- pristine (001) facet of m-HfO$_{2}$, surface Hf atom (bonded to 4 O, and to C of the adsorbate; 0.8 Å below the adsorbate-free surface's top heavy atom) beside reacted AlMe3 (split into C2H6Al (on Hf and O) and CH3 (on Hf)), areal coverage of 0.95 per square nanometer: HSE06 ΔSCF on r2SCAN+rVV10 geometries (remark: its lab check passed, but had no case like this; the surface is metastable, as it has a lower form; its calibration, in a metal, may not carry over; other products may be lower; less sure for a transition metal in a compound) hafnium 4f7/2 ionisation energy referred to the adsorbate-free surface's vacuum level after calibration against a single measured line 21.72 eV
- Si(100)-(2×1), with one H on each dimer atom, Hf atom (in C9H24HfN3; bonded to 3 N, and to Si of the surface) of the adsorbed product of the step Si-H* + Hf(NEtMe)4 → Si-Hf(NEtMe)3* + HNEtMe, coverage 0.85 per nm²: PBEsol ΔSCF on r2SCAN+rVV10 geometries (remark: its lab check passed, but had no case like this; its calibration, in a metal, may not carry over; the product may have lower forms; less sure for a transition metal in a compound) hafnium 4f7/2 ionisation energy referred to the adsorbate-free surface's vacuum level after calibration against a single measured line 19.78 eV